Compound & Symmetry & Method & V/N [Å³/atom] \\
\hline
trigonal Fe4O(BO3)3 & P3 & r2SCAN+U & 11.7 \\